r2SCAN + spin-orbit coupling gives Y2Co3Ru (R-3m, #166) a magnetocrystalline anisotropy coefficient of -1.14 MJ/m³, a magnetocrystalline energy of -0.17 meV per magnetic atom and a spin magnetisation of 0.53 T.